DFT results

ωB97M-V/SMD//B3LYP-D4 gives germanium–germanium bond cleavage of GeH(GeH3)2–GeH3 by acid hydrolysis with H3O⁺ in water, modelling germanium (dissociative route in 1 M etchant with 3 extra explicit solvent waters) (remark: this method missed its lab check) a ΔEel(separated reactants → reactant complex) of -27.4 kJ/mol, an electronic energy of the first transition state relative to the separated reactants (Ge-Ge breaks and H transfer) of 144.3 kJ/mol, an electronic energy of the intermediate relative to the separated reactants (with the bond broken and nothing in its place) of 83.9 kJ/mol and a ΔEel(separated reactants → product complex) of -9.4 kJ/mol.
ωB97M-V/SMD//B3LYP-D4 gives the wet-etch step in which H2O2 cleaves the Sc-N bond of ScF2(H2O)-NHSc(OH)2(H2O), a cluster representing ScN, in water without breaking its own O-O bond (plus 3 explicit H2O, etchant conc. 1 M, route beginning with attachment of the incoming group to the metal) (remark: this method missed its lab check; includes the metal's uptake of water; the metal may hold too few waters; forms with a further bridge, which can be much lower, were left out) a ΔEel(separated reactants → reactant complex) of -160.1 kJ/mol, a ΔEel(separated reactants → TS1, Sc–O formation + H transfer) of -128.7 kJ/mol, an electronic energy of the intermediate (bond intact, new non-water ligand on the metal) relative to separated reactants of -171.0 kJ/mol, an electronic energy of TS2 (Sc-N bond cleavage and H transfer) relative to the separated reactants of -112.6 kJ/mol and a ΔEel(separated reactants → product complex) of -218.6 kJ/mol.
ωB97M-V/SMD//B3LYP-D4 gives the aqueous cleavage of the Ge-Ge bond of GeH2-Ge on an edge of a ten-atom cage cut from germanium and capped with H, as on a (100) face (a cluster model of germanium) by OH⁻ (explicit solvation by 3 extra waters, 1 molar etchant, direct channel, not via an adduct) (remark: this method missed its lab check) a ΔEel(separated reactants → reactant complex) of -31.0 kJ/mol, an electronic energy of the first transition state relative to the separated reactants (Ge-O forms, Ge-Ge breaks and H transfer) of 16.7 kJ/mol, an electronic energy of the reaction intermediate (bond broken, new group bound to the centre) relative to the isolated reactants of 2.4 kJ/mol, a second-step (H transfer) transition-state electronic energy relative to the reactants at infinite separation of 59.9 kJ/mol and a ΔEel(separated reactants → product complex) of 2.6 kJ/mol.
ωB97M-V/SMD//B3LYP-D4 gives the aqueous-phase water attack that cleaves the Si-C bond of a low-k carbon-doped oxide model (the Si(OH)3-CH3 cluster) (cluster + 6 explicit waters, pure water medium, dissociative) (remark: this method missed its lab check) a ΔEel(separated reactants → reactant complex) of -50.4 kJ/mol, an electronic energy of the first transition state relative to the separated reactants (Si-C breaks and 3 H transfers) of 146.6 kJ/mol, an electronic energy of the intermediate relative to the separated reactants (with the bond broken and nothing in its place) of 83.8 kJ/mol and a ΔEel(separated reactants → product complex) of -128.6 kJ/mol.
ωB97M-V/SMD//B3LYP-D4 predicts that the aqueous cleavage of the Si-C bond of Si(OH)3-CH3 (a cluster model of a low-k organosilicate) by acid hydrolysis with H3O⁺ (1 further explicit water, etchant at 1 mol/L, dissociative path) (remark: this method missed its lab check; with so few waters the separated reactants lie too high, so the etchant seems too reactive) has a ΔEel(separated reactants → reactant complex) of -35.7 kJ/mol, an electronic energy of the first transition state relative to the separated reactants (Si-C breaks and H transfer) of 114.8 kJ/mol, an electronic energy of the first intermediate relative to the separated reactants (with the bond broken and nothing in its place) of 84.7 kJ/mol, a second-step (H transfer) transition-state electronic energy relative to the reactants at infinite separation of 92.8 kJ/mol, an electronic energy of the second intermediate relative to the separated reactants (with the bond broken and nothing in its place) of 93.3 kJ/mol and a ΔEel(separated reactants → product complex) of -90.9 kJ/mol.
ωB97M-V/SMD//B3LYP-D4 predicts that H2O2/HF-mediated oxidation of the Si-Si bond of SiH(OSiH3)(SiH3)-SiH3 (cluster model for native silicon oxide) in water (multi-step oxidation pathway, 3 extra explicit waters, 1 mol L⁻¹ pre-associated etchant) (remark: this method missed its lab check) has a ΔEel(separated reactants → reactant complex) of -24.0 kJ/mol, a ΔE_elec of TS1 (Si–O formation, 2 H transfers) vs. separated reactants of 22.1 kJ/mol, an electronic energy of the intermediate adduct with respect to the isolated reactants of 17.9 kJ/mol, an electronic energy of the second transition state relative to the separated reactants (Si-O forms, Si-Si breaks, O-O breaks and 2 H transfers) of 58.8 kJ/mol and a ΔEel(separated reactants → product complex) of -560.8 kJ/mol.
ωB97M-V/SMD//B3LYP-D4 gives Si–O bond cleavage in Si(OH)F2-OSi(OH)3 (SiO2 cluster model) by HF with H3PO4 in aqueous solution (reactants plus 3 explicit H2O, preformed etchant complex conc. 1 M, associative mechanism) (remark: this method missed its lab check) a ΔEel(separated reactants → reactant complex) of -55.7 kJ/mol, a ΔEel(separated reactants → TS1, Si–F formation + H transfer) of -38.2 kJ/mol, an electronic energy of formation of the first intermediate (adduct) from the isolated reactants of -77.9 kJ/mol, a second-step (H transfer) transition-state electronic energy relative to the reactants at infinite separation of -42.8 kJ/mol, an electronic energy of the second intermediate (adduct) relative to the isolated reactants of -45.3 kJ/mol and an E_elec(TS3, Si–O cleavage) − ΣE_elec(isolated reactants) of -43.2 kJ/mol.
ωB97M-V/SMD//B3LYP-D4 gives the aqueous cleavage of the Ge-Ge bond of GeH2(GeH3)-GeH3 (a cluster model of germanium) by HF (4 further explicit waters, etchant at 1 mol/L, direct path with no adduct) (remark: this method missed its lab check) a ΔEel(separated reactants → reactant complex) of -29.4 kJ/mol and a ΔEel(separated reactants → product complex) of -15.4 kJ/mol.
ωB97M-V/SMD//B3LYP-D4 predicts that the aqueous cleavage of the W-N bond of WO2(OH)-NHWO2OH (a cluster model of the oxidised surface of a nitride of W) by HF2⁻ (3 further explicit waters, etchant at 1 mol/L, a path on which the metal first binds the new group) (remark: this method missed its lab check; includes the metal's uptake of water; the metal may hold too few waters; forms with a further bridge, which can be much lower, were left out) has a ΔEel(separated reactants → reactant complex) of -144.5 kJ/mol, a ΔEel(separated reactants → TS1, W–F formation + H transfer) of -127.9 kJ/mol, an electronic energy of the intermediate (bond intact, new non-water ligand on the metal) relative to separated reactants of -190.4 kJ/mol, an electronic energy ΔE of the second TS (rupture of the W–N bond) measured from the separated reactants of -142.4 kJ/mol and a ΔEel(separated reactants → product complex) of -259.1 kJ/mol.
ωB97M-V/SMD//B3LYP-D4 predicts that Hf-O bond scission by aqueous OH⁻ in Hf(OSiH3)2(OH)-OSiH3 (a model cluster for Hf silicate) (hydrolysis reaction, 3 additional explicit waters, etchant concentration 1 mol/L) (remark: this method missed its lab check; includes the metal's uptake of water; the metal may hold too few waters; forms with a further bridge, which can be much lower, were left out) has a ΔEel(separated reactants → reactant complex) of -179.4 kJ/mol, a transition-state electronic energy for Hf–O bond cleavage relative to separated reactants of -116.0 kJ/mol and a ΔEel(separated reactants → product complex) of -150.3 kJ/mol.
ωB97M-V/SMD//B3LYP-D4 gives the aqueous cleavage of the Si-N bond of Si(NH2)(OH)2-N(SiH3)2 (a cluster model of silicon nitride) by H2F3⁻ (3 further explicit waters, etchant at 1 mol/L, associative path) (remark: this method missed its lab check) a ΔEel(separated reactants → reactant complex) of -78.2 kJ/mol, an electronic energy of the first transition state (Si-F bond formation) relative to the separated reactants of -62.9 kJ/mol, an electronic energy of formation of the first intermediate (adduct) from the isolated reactants of -112.2 kJ/mol, an electronic energy of the second transition state relative to the separated reactants, Si-F forms and H transfer of -83.4 kJ/mol, an electronic energy of the second intermediate (adduct) relative to the isolated reactants of -116.0 kJ/mol and a ΔE‡ of TS3 for 2 H transfers, measured from the separated reactants of -87.3 kJ/mol.
ωB97M-V/SMD//B3LYP-D4 gives Sc-N bond breaking by HF2⁻(aq) in ScN modeled as a ScCl2(H2O)-NHSc(OH)2(H2O) cluster (plus 3 explicit H2O, etchant conc. 1 M, route beginning with attachment of the incoming group to the metal) (remark: this method missed its lab check; includes the metal's uptake of water; the metal may hold too few waters; forms with a further bridge, which can be much lower, were left out) a ΔEel(separated reactants → reactant complex) of -189.1 kJ/mol, an electronic energy of the first transition state (Sc-F bond formation) relative to the separated reactants of -162.0 kJ/mol, an Eel(INT1, bond intact, new non-water group on the metal) − Eel(separated reactants) of -239.7 kJ/mol, a ΔEel(TS2, Sc–F formation) vs. separated reactants of -200.7 kJ/mol, a ΔE_elec (separated reactants → Int2, bond intact, new metal-bound group other than H2O) of -258.4 kJ/mol and a ΔEel(separated reactants → product complex) of -315.6 kJ/mol.
ωB97M-V/SMD//B3LYP-D4 gives hydrolysis of Si(CH3)(NH2)2–NHSiH3 (a cluster mimicking SiCN) at the Si–N bond promoted by NH3(aq) (associative pathway, 3 additional explicit waters, etchant concentration 1 mol/L) (remark: this method missed its lab check) a ΔEel(separated reactants → reactant complex) of -47.1 kJ/mol, a ΔEel(separated reactants → TS1, Si–O formation + H transfer) of 8.5 kJ/mol, an electronic energy of formation of the first intermediate (adduct) from the isolated reactants of -1.4 kJ/mol, a second-step (H transfer) transition-state electronic energy relative to the reactants at infinite separation of 4.7 kJ/mol, an electronic energy of the second intermediate (adduct) relative to the isolated reactants of -65.8 kJ/mol and an electronic energy of the third transition state (hydrogen transfer) with respect to the separated reactants of -20.2 kJ/mol.
ωB97M-V/SMD//B3LYP-D4 gives aqueous Si-Ge oxidation by CH3CO3H (SiGe cluster model: Si(GeH3)(OH)F-GeH3) (3 additional explicit water molecules, 1 M etchant, stepwise oxidation) (remark: this method missed its lab check) a ΔEel(separated reactants → reactant complex) of -42.0 kJ/mol, a ΔEel(separated reactants → TS1, Si–O formation + H transfer) of -12.4 kJ/mol, an electronic energy of the intermediate adduct with respect to the isolated reactants of -26.0 kJ/mol, an electronic energy of the second transition state relative to the separated reactants, Ge-O forms, Si-Ge breaks and O-O breaks of 1.8 kJ/mol and a ΔEel(separated reactants → product complex) of -530.1 kJ/mol.
ωB97M-V/SMD//B3LYP-D4 gives the aqueous cleavage of the Cd-Te bond of Cd(OH)(H2O)2-TeH (a cluster model of CdTe) by H3PO4 (3 further explicit waters, etchant at 1 mol/L, a path on which the metal first binds the new group) (remark: this method missed its lab check; a structure keeps a stray imaginary mode; includes the metal's uptake of water; the metal may hold too few waters) a ΔEel(separated reactants → reactant complex) of -142.1 kJ/mol, an electronic energy of the first transition state (Cd-O bond formation) relative to the separated reactants of -122.5 kJ/mol, an electronic energy of the intermediate (bond intact, new non-water ligand on the metal) relative to separated reactants of -147.1 kJ/mol, an electronic energy of the second transition state relative to the separated reactants (Cd-O forms and Cd-Te breaks) of -78.6 kJ/mol and a ΔEel(separated reactants → product complex) of -82.2 kJ/mol.
ωB97M-V/SMD//B3LYP-D4 predicts that the aqueous cleavage of the B-O bond of BF2-OSi(OH)3 (a cluster model of borosilicate glass) by H3PO4 with H3O⁺ (3 further explicit waters, etchant at 1 mol/L, its parts already together, associative path) (remark: this method missed its lab check) has a ΔEel(separated reactants → reactant complex) of -59.2 kJ/mol, a ΔEel(separated reactants → TS1, B–O formation + H transfer) of -45.7 kJ/mol, an electronic energy of formation of the first intermediate (adduct) from the isolated reactants of -106.4 kJ/mol, a second-step (H transfer) transition-state electronic energy relative to the reactants at infinite separation of -64.8 kJ/mol, an electronic energy of the second intermediate (adduct) relative to the isolated reactants of -82.3 kJ/mol and an E_elec(TS3, B–O cleavage) − ΣE_elec(isolated reactants) of -38.2 kJ/mol.